First-principles data

amorphous HfO$_{2}$ with 6.7 OH per 100 Å² of surface, reaction MoCl5 → MoCl4* + Cl* at a full inhibitor layer of bis(dimethylamino)dimethylsilane (bound by SiMe2(NMe2)2 + H* → SiC4H12N* + C2H7N; 1.7 per nm²), slab cell with a surface area of 1.19 nm²
functional: HSE06-D3(BJ)//r2SCAN+rVV10
remark: not checked against measurements; a higher saddle may lie on the way; an unconfirmed saddle; one patch of a glass that a learned potential made
ΔE‡ relative to the separated reactants: -0.57 eV
ΔE$_{TS}$, inhibited minus uninhibited surface, each at its best site: 2.33 eV

non-crystalline In–Ga–Zn oxide with [In]:[Ga]:[Zn] = 3:1:1, In atom (neighbours O at 2.05, 2.11, 2.14, 2.15 and 2.38 Å; nearest metal In at 3.25 Å; 5.52 Å from the defect) at an O vacancy (charge +1; the missing O was bonded to 4 In; nearest metals In at 2.2 Å, In at 2.2 Å, In at 2.3 Å, In at 2.3 Å and Ga at 3.8 Å)
functional: HSE06 on r2SCAN geometries
remark: not checked against measurements; a learned potential made the glass; it may ionize in a larger cell; this method's Ga and In couplings were 30 to 70% too small in two measured radicals; the isotropic part lacks core polarization; this form is never the stable one in HSE06
isotropic part of the ¹¹⁵In hyperfine tensor: 78.4 MHz
¹¹⁵In hyperfine coupling tensor principal component (smallest in magnitude): 76.2 MHz
intermediate-magnitude principal value of the ¹¹⁵In hyperfine tensor: 76.4 MHz
principal hyperfine parameter A$_{ii}$ of ¹¹⁵In (largest in magnitude): 82.5 MHz

Si(100)-(2×1), with one H on each dimer atom, O atom (in C8H11O2Si; bonded to C and Si; one of 2 alike) of the adsorbed product of the step Si-H* + SiPh(OMe)3 → Si-SiPh(OMe)2* + MeOH, coverage 0.85 per nm²
functional: r2SCAN on r2SCAN+rVV10 geometries
remark: the product may have lower forms
ground-state partial charge on O from Bader analysis: -1.40 e
Bader charge of O with the core hole (hole charge included): -0.80 e
core-hole-induced increase in the adsorbate's Bader electron count (overestimates CT): 0.52

non-crystalline In–Ga–Zn oxide with [In]:[Ga]:[Zn] = 1:3:6, O atom (bonded to 1 In, 1 Ga and 2 Zn; 3.05 Å from the defect) at an O vacancy (charge 0; the missing O was bonded to 1 In, 1 Ga and 1 Zn; nearest metals Ga at 1.7 Å, In at 1.8 Å, Zn at 2.5 Å, Zn at 3.3 Å and Zn at 3.5 Å)
functional: LAK on r2SCAN geometries
remark: such values missed their lab check; a learned potential made the glass
¹⁷O quadrupolar coupling constant C_Q: 4.63 MHz

Al(CH$_{3}$)$_{3}$Cl* on Rh(211)
functional: r2SCAN+rVV10//rev-vdW-DF2
remark: the same calculation in rev-vdW-DF2 missed its lab check; a pose with a barely broken bond is lower; some starts fell apart, so it may be short-lived; the slab's lower magnetic state isn't used
formation energy ΔE$_{f}$ with respect to solid aluminum and gaseous CH$_{4}$, HCl and H$_{2}$: -0.98 eV

polar orthorhombic (Pca2_1) ZrO$_{2}$, Ca on 3.12% of cation sites, compensating O vacancies on 1.56% of O sites, uncompensated O vacancies on 1.56% of O sites, zero external stress, single Zr$_{31}$CaO$_{62}$ SQS cell, lowest-lying free (unconstrained) switching path found, 32-f.u. cell
functional: HSE06 on r2SCAN+rVV10 geometries
calculated bandgap energy (at the transition state): 2.31 eV

gaseous Pd(OAc), name: (acetato)palladium
functional: r2SCAN-D4//ωB97X-D3(BJ)
remark: not checked against measurements; lacks the spin-orbit correction
vertical ionization potential: 8.74 eV
electron affinity (vertical): 0.89 eV

CH$_{3}$NH$_{2}$* dissociation into CH$_{3}$* and NH$_{2}$* on the Al/Rh-terminated RhAl(110) surface
functional: harmonic transition-state theory on r2SCAN+rVV10//rev-vdW-DF2
remark: the same calculation in rev-vdW-DF2 missed its lab check on barriers
log₁₀ of the forward rate constant k$_{f}$ (s⁻¹) at 200 °C: -6.4
log₁₀ of the forward rate constant k$_{f}$ (s⁻¹) at 300 °C: -3.0
log₁₀ of the forward rate constant k$_{f}$ (s⁻¹) at 400 °C: -0.7
common logarithm of the rate constant of the back reaction in s⁻¹ per site, at 300 °C and unit coverages: -4.9
log10 of the reaction probability per gas-surface collision at 300 °C: -10.1

iPrOH adsorbed on bare Ta(110), coverage 0.81 per nm², reacted: split into C3H7O (on Ta) and H (on Ta), 1 O-H bond opened
functional: vdW-DF2
remark: the same calculation in r2SCAN+rVV10 missed its lab check; other products may be lower
reactive adsorption energy relative to the gas-phase molecule (negative = exothermic): -3.07 eV

ZnF$_{2}$ (110) surface, reaction Zn* + 2 F* + Zn(C2H5)2(g) → Zn vacancy + 2 ZnF(C2H5)(g) at a top Zn atom (originally bonded to 5 F), A = 1.65 nm² per surface cell
functional: r2SCAN+rVV10
remark: this method missed its lab check on which materials etch
energy of the overall reaction per atom removed: 3.42 eV

NH$_{3}$* + F* → NH$_{2}$* + HF* step on the (321) surface of Mo
functional: RPBE//rev-vdW-DF2
E$_{act}$ vs. separately adsorbed reactants: 1.17 eV

boron carbide [No. 8], S on the C site (S$_{C}$), Wyckoff 2a site, 6-fold coordinated by B, mean neighbour distance 1.74 Å
functional: DD-RSH-CAM
highest stable charge state: 2 e
lower end of the stable charge-state range: -2 e